First-principles data

Q: What does HSE06+D3(BJ) give for NiSe [R-3m]?
A: The calculated band gap is 0.00 eV.

Task: estimate the PBEsol result for the (100) surface of FrK2NbO4 [I-42m] (16.2 Å film) (remark: doubtful: the cell isn't fully relaxed).
Answer: surface energy γ 0.34 J m⁻²

Task: estimate the LDA result for In3TeSeS2 [P-1] (remark: doubtful: it includes the strain energy of another functional's geometry).
Answer: enthalpy of mixing ΔH_mix from the C2/m end members In3Se2S2 and In3Te2S2 -0.092 meV/atom

Task: estimate the r2SCAN result for Rb substituting for K in KYRuH6 [F-43m] (1 in 8).
Answer: ΔE_sub 0.93 eV

Task: estimate the PET-OMAD-S (machine-learned potential) result for the (11-20) surface of trigonal AlInBP3 [P3m1, #156] (7.4 Å thick).
Answer: surface energy γ 0.51 J m⁻²

Task: estimate the PBEsol result for the (101) surface of La2Rh2Pd [P4/mbm] (12.0 Å film).
Answer: vacuum work function 2.84 eV

Task: estimate the r2SCAN result for B(i)⁰ in tetragonal GaPt5Mg [P4/mmm, #123] (cell size N_atoms = 28).
Answer: density of states within about 0.4 eV of the Fermi energy 0.601 states/eV per atom

Task: estimate the PBEsol result for Li(Pd) (next to 2 Cu, 3 In and 7 Pd) in monoclinic InCuPd4 [C2/m, #12] (on 1 of 24 sublattice sites).
Answer: density of states within about 0.4 eV of the Fermi energy 0.511 states/eV per atom

Q: What does MACE-MPA-0 (machine-learned potential) give for tetragonal Rh2HfY2 [P4/mbm, #127]?
A: The shear modulus (VRH average) is 32.02 GPa, the Hill-averaged Young's modulus is 86.88 GPa, the C11 is 137.9 GPa, the C12 is 89.90 GPa, the C13 is 84.18 GPa and the C33 is 121.6 GPa.

Q: What does optB88-vdW give for a neutral C vacancy (next to 6 Mo) in VMo3Ga2C2 [P3m1] (32-atom cell)?
A: The density of states within about 0.4 eV of the Fermi energy is 0.582 states/eV per atom.

Task: estimate the HSE06 result for Na2TlPO4 [I-42m].
Answer: enthalpy of formation -2.00 eV per atom

Task: estimate the r2SCAN result for orthorhombic PdNi5CoSb [I2_12_12_1, #24] (remark: doubtful: the run may have ended in a false, metastable or unconverged electronic or spin state).
Answer: enthalpy of mixing ΔH_mix from the P4/mmm end members CoNi6Sb and CoPd6Sb 33.92 meV/atom